Fe6CSi2 (space group P-62m), spins ferromagnetic by PBEsol => frequency of the lowest Γ-point optical mode (negative values denote imaginary frequencies) 37.74 cm-1